formula & method & barrier height for holes going from GaF$_3$ to HfO$_2$ [eV] & barrier height for electrons going from HfO$_2$ to GaF$_3$ [eV] \\
\hline
GaF$_3$ (01-12)/HfO$_2$ (001) (Pbca) heterojunction, coincidence cell 2 & r²SCAN+rVV10 with HSE06 band edges & -2.49 & -0.737 \\